Calculated properties

compound; system; method; remark; theoretical E_gap (of a single domain, on the supercell's k-mesh) [eV]; theoretical E_gap (with the walls, on the supercell's k-mesh) [eV]; VBM energy measured from the VBM of a single domain [eV]; conduction band edge relative to a single domain's [eV]
180° (010) wall between ferroelectric domains of Pca21 orthorhombic HfO2; wall model: tetragonal pattern reversed, polar layers in register (local Pbca symmetry), ε_biaxial = -2% across the polar axis; r²SCAN+rVV10; not checked against measurements; 4.97; 4.90; -0.02; -0.09